Computed values

MgCuZn2O4 (I-42m), at 4 GPa by PBEsol -> net moment 0.12 μB/atom
EuCo4P3 (P4/mmm) by HSE06 -> net moment 0.87 μB/atom
FeCo2PtN (P4/mmm), -2% biaxial strain in the (001) plane by PBEsol -> net moment 1.16 μB/atom
NpNi2Ge2 (I4/mmm) by LDA -> net moment 0.00 μB/atom
Mn7Si (Fm-3m) by PBEsol (remark: doubtful) -> net moment 0.78 μB/atom
Y2FeC (Immm), -1% biaxial strain in the (001) plane by r²SCAN -> net moment 0.34 μB/atom
Mg5MnS6 (C2/m) by PBEsol -> net moment 0.42 μB/atom
La2MnPt3As4 (P-4m2), spins alternating (001) planes by PBEsol -> net moment 0.00 μB/atom
C38-type MnAlGe, -2.25% biaxial strain in the (001) plane, other dimensions held by PBEsol -> net moment 0.60 μB/atom; vs expt.: unstrained MnAlGe (Cu2Sb type, P4/nmm): saturation moment per atom = 0.567 μB
C4H12Br4CuN2 (C2/c), at 6 GPa by r2SCAN+D4 -> net moment 0.04 μB/atom
TiCr2S6 (C2/m), +0.75% uniaxial strain along [010] by r2SCAN+rVV10 -> net moment 0.50 μB/atom
CsScMnI6 (P312), +1.5% biaxial strain in the (0001) plane by WC -> net moment 0.56 μB/atom